First-principles data

| Crystal | Symmetry | System | Theory | Remark | Result |
|---|---|---|---|---|---|
| tetragonal MnCoCuAl(110) | No. 99 | thickness t = 4.2 Å | PBE | not the ground state | mean nearest-neighbour (NN) spacing 2.455 Å; slab thickness between the outermost nuclei 2.420 Å; shortest interatomic contact 2.395 Å |
| SnPtS2Se2 | P2/m | - | rev-vdW-DF2 | - | electron band mass 0.71 m_e |
| Li4SiO4 | P-1 | neutral Li vacancy (site 1 of 4), 54-atom cell, from the pure elements | PBEsol | doubtful: it includes the strain energy of another functional's geometry | E_form 4.91 eV |
| monoclinic Sc3InGa2N6 | No. 12 | - | MACE-MPA-0+D3(BJ) (machine-learned potential) | - | heat of formation -1.03 eV/atom |
| γ-MoC | P-6m2 | (11-20) surface, 4.3 Å film | r2SCAN | doubtful: it includes the strain energy of another functional's geometry | surface formation energy 3.59 J/m^2 |
| LuAsO4 | I41/amd | Ge substituting for As, 1 in 8 | PBEsol | doubtful | substitutional energy 1.33 eV |
| orthorhombic Si2CGe(100) | No. 31 | thickness t = 8.4 Å | PBE | - | electron affinity χ 4.54 eV |
| cubic mercury telluride(110) | No. 216 | thickness t = 9.4 Å | PET-OMat-S+D3(BJ) (machine-learned potential) | - | surface formation energy 0.25 J/m^2 |
| cubic Co2CrSi | No. 225 | - | BLYP | - | DOS within ~0.2 eV of E_F 0.547 states/eV per atom; average v_F 2.012 10⁵ m/s; spin polarization near the Fermi level 99.35 %; max. atomic spin moment m_s 2.021 μB |
| rhombohedral Ga2SeS | No. 160 | Cl substitutional on S (site 1 of 2), substituted fraction x = 1/8 | HSE06 | doubtful | total spin moment per cell 0.500 μB; max. atomic spin moment m_s 0.041 μB |
| cubic Na (sodium) | No. 223 | (001) face, thickness t = 10.8 Å | PBE | doubtful | mean nearest-neighbour (NN) spacing 3.416 Å; shortest interatomic contact 3.317 Å |
| tetragonal In2GaAs3(100) | No. 119 | thickness t = 6.3 Å | HSE03 | - | ionization potential 5.14 eV |
| orthorhombic TaVO5(100) | No. 31 | thickness t = 9.4 Å | HSEsol | - | calculated lowest direct bandgap 3.211 eV |
| Co (cobalt) | - | film with its surfaces parallel to the (111) planes, ~8 Å thick, outermost Co replaced by Ni | PBE | - | magnetization M 1.18 Bohr magnetons per atom |
| Nb (niobium) | - | (110) face, thickness t = 18.5 Å | WC | - | DOS within ~0.2 eV of E_F 1.346 states/eV per atom |
| monoclinic Cd6SeSTe4 | No. 8 | - | PBE | - | alloy formation enthalpy from the Cm parent compounds Cd3STe2 and Cd3SeTe2 0.132 meV per atom |
| monoclinic La2SO6(001) | No. 15 | thickness t = 11.9 Å | PBEsol | - | electron affinity χ 0.96 eV |
| orthorhombic NbMoS4 | No. 51 | Bi substitutional on Nb, substituted fraction x = 1/4 | PBE+D3(BJ) | - | DOS within ~0.4 eV of E_F 0.408 states/eV per atom |
| AgTcO4 | I41/a | (001) surface, 11.1 Å film | r2SCAN | - | electron affinity χ 5.72 eV |
| rhombohedral Li2TaNbO6 | No. 146 | - | PBE | - | calculated E_g 3.46 eV |
| Sb4Te5S | - | freestanding sheet | PBE0@PBE | - | calculated E_g 1.88 eV |
| 4H-tin disulfide | No. 186 | freestanding sheet, 3L | PET-OMat-S+D3(BJ) (machine-learned potential) | - | energy of cleavage 0.33 J/m^2 |
| monoclinic Sn2PtS2Se4 | No. 8 | freestanding sheet, 2L | LDA | doubtful | ionization potential 5.86 eV |
| orthorhombic IrCu5Al6 | No. 47 | neutral Cu vacancy (next to 8 Al and 6 Cu), 24-atom host supercell, chemical potentials taken from the elemental phases | LDA | doubtful: it includes the strain energy of another functional's geometry | E_form 0.52 eV |